Computed values

Compound; Space group; Theory; Result
Na3Mn2Cl8; #12; HSE06; sizes of the largest moments within atomic spheres (Mn) 4.15 μB
Na2MnCl6; #148; HSE06; sizes of the largest moments within atomic spheres (Mn) 3.20 μB
TiSbPoO6; #149; HSE06; sizes of the largest moments within atomic spheres (Ti) 0.60 μB
NaAlVCl6; P-31c; HSE06; sizes of the largest moments within atomic spheres (V) 2.49 μB
KCdCoCl5; #15; HSE06; sizes of the largest moments within atomic spheres (Co) 2.60 μB
Pa2IBr8; #12; HSE06; sizes of the largest moments within atomic spheres (Pa) 0.46 μB
Mn3Cr3O8; #12; HSE06; "sizes of the largest moments within atomic spheres (Mn) 3.99 μB; sizes of the largest moments within atomic spheres (Cr) 2.47 μB"
PtAuCl4; P-1; HSE06; "sizes of the largest moments within atomic spheres (Au) 0.45 μB; sizes of the largest moments within atomic spheres (Cl) 0.10 μB"